Simulation summary

[r²SCAN] LaMn4Al8 [I4/mmm], (110) surface, ending in LaMn2 over 2 Al: electron work function = 3.30 eV
[r2SCAN+rVV10] HfSbSe4 [C2/m]: energy cost of exfoliation per unit area (ΔE_exf) = 17.6 meV/Å^2, E_exf per atom = 75 meV per atom, density of states D(EF) of the free-standing layer = 0.35 per eV per atom, single-layer work function Φ = 5.74 eV, monolayer thickness between outermost atomic centers = 3.17 angstrom
[r²SCAN] CaMgZnF6 [P-31c], Vac(Mg)^0 defect, Mg-rich growth conditions: E_f (unrelaxed) = 13.69 eV, total moment difference (final − initial) = 2 μ_B
[r2SCAN+rVV10 with HSE06 band edges] orthorhombic SiSe2 [Ibam], B on Si's site: (0/−) acceptor level above the valence band = 0.90 eV, (0/−) acceptor level below the conduction band = 1.72 eV
[r2SCAN+rVV10] C12H8FeN10 (20-1) surface [C2/m], H-terminated, with H (out of NH), C, C (out of CH), H, half a plane of C, C, H (out of CH), N, N, N (out of NH), 2 C, 2 N and Fe beneath, from the bulk band edges: ionization energy = 3.25 eV
[r²SCAN] Al1.75Y0.25O3 [R-3c], random alloy: alloy formation energy relative to the end members = 97.4 meV per atom, interaction parameter Ω = 2.226 eV per shared site, mass per unit volume = 4.27 g/cm^3, (V − V_Vegard)/V_Vegard = 0.0 %
[r²SCAN] Ba2MgGe2O7 (001) surface [P-421m], terminated by 2 Ba, with 2 O beneath: half the trace of the surface stress tensor (tensile positive) = -0.5 N/m
[r²SCAN] B2 LuCd (100) surface, Lu-terminated, with Cd beneath: electron work function = 3.21 eV
[r²SCAN] CaCo2As2 (101) surface [I4/mmm], terminated by half a plane of Ca, with Co beneath: specific surface energy = 1.29 J m-2
[HSE] CuAlxSc1−xO2 (x = 0.367) [R-3m], disordered solid solution: band gap from the valence band maximum to the conduction band edge near k = (0.46, 0, 1.02) = 3.59 eV, gap from the valence-band maximum to the Γ-point conduction-band edge = 3.74 eV
[r2SCAN with HSE06 band edges] chernovite-(Y) (yttrium arsenate), F(O) defect (remark: further charges may be stable): (+/−) transition level above the valence band = 3.58 eV, (+/−) transition level below the conduction band = 2.53 eV
[r²SCAN] Rb2LiLa(BO3)2 (10-2) surface [P21/c], Li-terminated, with O beneath: specific surface energy = 0.56 J m-2
[r2SCAN with HSE06 band edges] Ba3Nb2O2(PO4)4 [P-1], H(i) defect: number of singly occupied orbitals in the +1 charge state = 0.00, number of singly occupied orbitals in the 0 charge state = 1, number of singly occupied orbitals in the -1 charge state = 0.00
[r2SCAN with HSE06 band edges] titanium orthosilicate [F-43m], Ti(Si) defect, defect formation energy minimized over growth conditions: formation energy with the Fermi level at midgap = 0.46 eV
[HSE] 2H-AgCoO2 [P63/mmc], Co vacancy: (+/0) donor level above the valence band = 0.61 eV, (+/0) donor level below the conduction band = 2.15 eV, (0/−) acceptor level above the valence band = 1.28 eV, (0/−) acceptor level below the conduction band = 1.49 eV, (−/2−) double acceptor level above the valence band = 1.54 eV, (−/2−) double acceptor level below the conduction band = 1.22 eV
[HSE] bixbyite indium(III) oxide [Ia-3], (F(i) + Mg(In)) complex (remark: Mg_In–F_i can rearrange into a lower defect; F_i can rearrange into a lower defect): pair binding energy (energy cost of separating the pair) for Mg(In)^- + F(i)^0 → (Mg(In)–F(i))^- = 0.40 eV, pair binding energy (energy cost of separating the pair) for Mg(In)^- + F(i)^- → (Mg(In)–F(i))^2- = -0.30 eV
[PBE0] α-Al2O3 [R-3c], Ca on Al's site next to interstitial Cu (remark: the host may rearrange around Ca_Al–Cu_i(-2)): (0/2−) transition level above the valence band = 7.78 eV
[r2SCAN with HSE06 band edges] ordered Mg0.25Cd0.5Zn0.25O [Imma], Vac(O) defect, site multiplicity 8, Wyckoff letter i, coordinates 0.23, 0.25, 0.49 (remark: further charges may be stable): FWHM at 300 K of the luminescence from hole capture by a centre of charge +1 = 0.48 eV
[r2SCAN with HSE06 band edges] ZnAlPSe [R3m], P(Se) defect, defect formation energy minimized over growth conditions: formation energy with the Fermi level at midgap = 0.03 eV
[r²SCAN] Sc4C (10-10) surface [P-3m1], terminated by 2 Sc, with C beneath: specific surface energy = 1.49 J m-2
[r²SCAN] (FexNi1−x)2MnAl (x = 0.75) [I4/mmm], disordered solid solution: ⟨dNN(Fe–Fe)⟩ = 2.70 angstrom, average Fe–Ni nearest-neighbor distance = 2.94 angstrom, average Fe–Mn nearest-neighbor distance = 2.58 angstrom, average Fe–Al nearest-neighbor distance = 2.58 angstrom, ⟨dNN(Ni–Ni)⟩ = 2.83 angstrom, average Ni–Mn nearest-neighbor distance = 2.52 angstrom
[r2SCAN with HSE06 band edges] Ca3Ga2P4 [C2/c], C(P) defect, Wyckoff position 8f (0.15, 0.09, 0.94), at the chemical potential limit most favorable to the defect: energy of formation for net charge +1 with the electron chemical potential at the VBM = 3.52 eV, energy of formation for net charge 0 with the electron chemical potential at the VBM = 2.79 eV, energy of formation for net charge -1 with the electron chemical potential at the VBM = 2.81 eV
[HSE] strontium disulfide (112) surface [I4/mcm], S-terminated, with Sr2S2 beneath, from the bulk band edges: ionization energy = 4.38 eV
[r²SCAN] VCrMnAl (111) surface [F-43m], terminated by half a plane of Cr, with V beneath and, on the other side, terminated by half a plane of Cr, with Al beneath: average surface energy = 2.51 J m-2, mean tensile surface stress averaged over in-plane directions = -1.1 N/m